{"formula": "orthorhombic magnesium cadmium zinc selenide Mg2CdZnSe4", "sg": "#31", "case": "(010) facet", "xc": "DFT (r2SCAN)", "ionization energy [eV]": 6.4}
{"formula": "orthorhombic cadmium zinc sulfide Cd2ZnS3", "sg": "#44", "xc": "r2SCAN+rVV10", "density [g/cm³]": 4.66, "energy above competing phases [meV/atom]": 11, "cohesive energy [eV/atom]": 3.10}